| Compound | System | Functional | Remark | Eup − E_down per unit area [J m⁻²] |
|---|---|---|---|---|
| (0001)-oriented wurtzite Al0.67Sc0.33N between shorted (111)-oriented platinum electrodes | 8 cation planes thick, ordered alloy with zigzag chains of the rarer cation, fcc Pt strained to fit the film, abrupt single-domain model, with 1 N removed and 1 O added for each outermost cation at its top interface | LDA on r2SCAN+rVV10 geometries | not checked against measurements | -0.16 |